Calculated properties

Cu (copper) (Fm-3m), Mn_Cu–Cl_Cu defect pair, 108-atom host supercell by PBEsol on rescaled r²SCAN geometries (remark: not checked against measurements; only an order of magnitude, with no vibrational entropy) -> log10 of the equilibrium pairing constant (the pairs' concentration over the product of the lone atoms', all per host atom, in dilute solution at 100 °C) 2.3, log10 of the equilibrium pairing constant (the pairs' concentration over the product of the lone atoms', all per host atom, in dilute solution at 400 °C) 2.0
second saddle point along the reaction path for Y–O bond rupture by H3PO4 in water-solvated Y(OH)2(H2O)-OY(OH)2(H2O) (cluster model for Y2O3), 3 further explicit waters, etchant at 1 mol/L, a path on which the metal first binds the new group; at this point: Y-O forms and H transfer by B3LYP-D4/C-PCM -> Y-O distance (bond to the leaving group) 2.493 Å, magnitude of the imaginary frequency 776 cm-1, Y-O distance (forming bond) 2.678 Å, angle between the forming bond and the bond to the leaving group 55 degrees
gaseous GaMe3(CO), name: carbonyltrimethylgallium by binary-encounter-Bethe (BEB) theory on G0W0 levels//ωB97X-D3(BJ) (remark: not checked against measurements) -> total electron-impact ionization cross section at 10 eV 0.113 Å², total electron-impact ionization cross section at 12 eV 0.664 Å², total electron-impact ionization cross section at 15 eV 2.17 Å², total electron-impact ionization cross section at 20 eV 5.67 Å², total electron-impact ionization cross section at 30 eV 10.8 Å², total electron-impact ionization cross section at 50 eV 15.1 Å²
(0001)-oriented β-Si3N4 with 6.0 NH2 and 6.0 NH surface species per nm², band of the antisymmetric N-H stretch of NH2 bonded to Hf (the lower in wavenumber of 2 such; one mode per cell) at the reacting site before the step N-HfCl(NH2)2* + NH3 → N-Hf(NH2)3* + HCl (earlier: HfCl4 binds at N-H and loses Cl as HCl, then NH3 replaces the grafted group's Cl with NH2, releasing HCl (twice)), 1.5 nm² surface cell by PBEsol (remark: not checked against measurements; rough, from few k-points) -> infrared intensity (per cell, summed over both in-plane directions) 1.9 km/mol
amorphous In-Ga mixed oxide with a molar In-to-Ga ratio of 1:2, O atom (bonded to 3 Ga at 1.89 to 1.93 Å), quenched structure 4, no defects by HSE06 on r²SCAN geometries (remark: such values missed their lab check; a learned potential made the glass) -> quadrupole coupling C_Q of ¹⁷O 6.30 MHz
hydroxyl-terminated wurtzite ZnO(0001) with bridging OH at a surface density of 5.6 nm⁻², surface Zn atom (bonded to 4 O; 1.4 Å below the adsorbate-free surface's top heavy atom; one of 3 alike) beside intact adsorbed SiMe2(NMe2)2, adsorption density 0.92 nm⁻² by r²SCAN ΔSCF on r²SCAN+rVV10 geometries (remark: its lab check passed, but had no case like this; the slab has an unscreened polarization field; the slab's own field lowers the top's lines by roughly 0.2 eV against the substrate's; its calibration, in a metal, may not carry over; a bond of the surface opens) -> core-level Zn 2p3/2 binding energy (from the vacuum level of the adsorbate-free surface, calibrated to one measured line) 1024.29 eV
attack by two HF(aq) on the SiN_x model cluster Si(NHSiH3)F2-NHSiH3 with rupture of the Si–N bond, associative reaction path, 1 M etchant as a preformed complex, 3 added explicit waters by PBE0-D3(BJ)/SMD//B3LYP-D4 (remark: this method missed its lab check) -> Gibbs energy of the fifth transition state relative to the separated reactants (2 H transfers, 25 °C) -28.4 kJ/mol, Gibbs energy of the fifth intermediate relative to the separated reactants (adduct, 25 °C) -49.0 kJ/mol, Gibbs energy of the sixth transition state relative to the separated reactants (Si-N breaks, 25 °C) -7.2 kJ/mol, Gibbs energy of the product complex relative to the separated reactants (25 °C) -69.4 kJ/mol
MgO (magnesium oxide) (Fm-3m), N_O-Na_Mg associate, lowest-energy configuration for each charge state by HSE06 (remark: the supercell may bias an open shell's anisotropy; not checked against measurements) -> lowest principal value of the elastic dipole (positive if it expands the crystal) (charge 0) 5.5 eV, middle principal value of the elastic dipole (positive if it expands the crystal) (charge 0) 8.1 eV, highest principal value of the elastic dipole (positive if it expands the crystal) (charge 0) 12.3 eV